DFT results

[HSE06] Si8C2Sn5Ge (I-42m) (remark: doubtful: it includes the strain energy of another functional's geometry): formation energy referenced to the P-4m2 phases of Si4CGe3 and Si4CSn3 = 14.20 meV atom⁻¹
[PET-MAD-S 1.6 (machine-learned potential)] Si4CSn2Ge (P-4m2): formation energy referenced to the P-4m2 phases of Si4CGe3 and Si4CSn3 = 27.42 meV atom⁻¹